crystal & space group & functional & result \\
\hline
kesterite Cu2BeSnSe4 & - & DFT-r2SCAN & mean ε_∞ 11.04 \\
monoclinic K2PdF4 & C2/m, #12 & DFT-r2SCAN & single-axis rms displacement u_rms (K, 298 K) 0.137 Å; single-axis rms displacement u_rms (Pd, 298 K) 0.114 Å; single-axis rms displacement u_rms (F, 298 K) 0.144 Å \\